Computed values

Mg3CdZn2O6 in C222, neutral F interstitial, 24-atom cell by r2SCAN+D3(BJ) => M_tot per cell 1 Bohr magnetons, maximum spin magnetic moment on a single atom 0.224 Bohr magnetons
Co3Pt2Cu7 in P2/m, No. 10 by MACE-MPA-0 (machine-learned potential) => formation energy 0.01 eV atom⁻¹
ordered TaW1.5Mo0.5N3 in Cm, No. 8, Ta(W)^× (site 3 of 3), 36-atom cell by r2SCAN meta-GGA => mean radial shift ⟨Δr⟩ of the defect's first neighbours (negative if inward) 0.003 Å, maximum atomic displacement in the host lattice 0.023 Å
La2Ir2Pt2P3 in I-4m2, No. 119, V(La)^×, 36-atom cell by r2SCAN meta-GGA => mean radial shift ⟨Δr⟩ of the defect's first neighbours (negative if inward) -0.032 Å, maximum atomic displacement in the host lattice 0.083 Å
BaAg3In in I4mm, No. 107, (100) slab, 5.0 Å film by r2SCAN+SOC => workfunction 3.25 eV
Hf3FeRh2 in P4/mmm, (110) surface, 8.8 Å film by HSE06 hybrid DFT => calculated band gap 0.00 eV
HfPd2Au6, (100) thin film, about 12 Å thick (on the ordered crystal's own axes), with Cu for the outermost Au by DFT (PBEsol) => DOS near E_F (about ±0.2 eV) 0.418 states/eV per atom
Sr3NiAg in C2/m, No. 12, (110) slab, 12.0 Å film by DFT (PBEsol) => E_surf 0.63 J m⁻²
ZrF4 in Ccce, sheet, 2 layers by r2SCAN+D3(BJ)-ATM => VBM depth below vacuum 10.35 eV
InGa6Sb7 in P1, No. 1 by HSE06 hybrid DFT => calculated largest energy gap near the Fermi level 0.722 eV, calculated ε(lowest unoccupied) − ε(highest occupied) 0.722 eV
Bi2O2S in Pnnm, No. 58, (100) slab, 5.7 Å film by r2SCAN meta-GGA => calculated band gap 1.50 eV
AlS in Fm-3m, No. 225 by DFT (PBEsol) => DOS near E_F (about ±0.4 eV) 0.390 states/eV per atom
Nb2VMo in F-43m, neutral V vacancy, 32-atom cell by mBEEF => DOS near E_F (about ±0.4 eV) 1.077 states/eV per atom
ordered Hf0.8Ti0.2N in I4/m, No. 87, (100) slab, 14.1 Å film by HSE06 hybrid DFT (remark: doubtful: it includes the strain energy of another functional's geometry) => E_surf 2.06 J m⁻²
PdAgF4 in C2/m, (100) surface, 7.1 Å film by r2SCAN meta-GGA (remark: doubtful) => workfunction 6.67 eV
CdAs2 in I4122, Sr substituting for Cd, 1 in 16 by DD-RSH-CAM => calculated largest energy gap near the Fermi level 0.998 eV, calculated ε(lowest unoccupied) − ε(highest occupied) 0.998 eV; vs measured: undoped CdAs2 (tetragonal, I4122): band gap 1.0 eV
perovskite ZnGeO3 in Pnma, No. 62 by HSE06 hybrid DFT => calculated largest energy gap near the Fermi level 4.005 eV, calculated ε(lowest unoccupied) − ε(highest occupied) 4.005 eV
Zn2Sn2GeO8 in C2/m, No. 12, (100) slab, 5.2 Å film by r2SCAN meta-GGA => VBM depth below vacuum 7.44 eV
ordered Hf2Zr0.25Ti0.75N in C2/m, No. 12 by r2SCAN meta-GGA => DOS near E_F (about ±0.4 eV) 0.544 states/eV per atom, energy relative to the composition-weighted average of Hf2TiN and Hf2ZrN in their Immm forms 15.44 meV per atom
RaHN in I4mm, No. 107, H(i)^×, 24-atom cell by HSE06 hybrid DFT => calculated ε(lowest unoccupied) − ε(highest occupied) 0.810 eV, M_tot per cell 1 Bohr magnetons, maximum spin magnetic moment on a single atom 0.236 Bohr magnetons
LaNiCuSi2, (100) thin film, about 8 Å thick (on the ordered crystal's own axes) by DFT (PBEsol) => cell length a 4.084 Å, cell length b 9.647 Å, mean nearest-neighbor separation 2.477 Å, thickness between the outermost atoms 6.147 Å
ScPdSn in P-62c, No. 190, Sc(Pd)^× (10-fold site), 36-atom cell, from the pure elements by r2SCAN meta-GGA (remark: doubtful) => energy of formation 2.82 eV
Sr7Pd2Ag2 in Imm2, No. 44, V(Sr)^× (next to 3 Ag and 2 Pd), 33-atom cell, from the pure elements by WC (remark: doubtful: it includes the strain energy of another functional's geometry) => energy of formation 1.92 eV
AuHf in P4/nmm, No. 129, O(i)^×, 32-atom cell by DFT (PBEsol) => DOS near E_F (about ±0.4 eV) 0.468 states/eV per atom
ordered Hf0.5Zr0.5Ga in C2, No. 5, V(Ga)^× (next to 2 Ga, 2 Hf and 5 Zr), 32-atom cell, from the pure elements by HSE06 hybrid DFT (remark: doubtful: it includes the strain energy of another functional's geometry) => energy of formation 3.20 eV
NaBa3RuO6 in R-3c, No. 167, Y(Ba), 1 in 12 by r2SCAN meta-GGA (remark: not the ground state) => energy of substitution -1.23 eV
MgY2 in Cmcm, No. 63, (001) slab, 5.4 Å film by HSE06 hybrid DFT => workfunction 3.24 eV
ordered In0.5Ga0.5P in P1, No. 1, Ru(Ga) (site 1 of 2), 1 in 8 by DFT (PBEsol) (remark: doubtful) => M_tot per cell 0.484 Bohr magnetons, maximum spin magnetic moment on a single atom 0.174 Bohr magnetons
TlHClBr in Cm, No. 8, (010) slab, 15.0 Å film by HSE06 hybrid DFT => calculated minimum direct band gap 4.425 eV
In2TeS, neutral Te vacancy in a sheet, 36-atom cell by r2SCAN meta-GGA (remark: doubtful) => VBM depth below vacuum 5.96 eV
Ag5Cu4 in P-3m1, No. 164, V(Ag)^× (site 3 of 3), 36-atom cell, Cu-rich by r2SCAN+D3(BJ) => energy of formation 1.05 eV
CeOsSi3 in I4mm, No. 107, (100) slab, 6.2 Å film by mBEEF => DOS near E_F (about ±0.2 eV) 1.152 states/eV per atom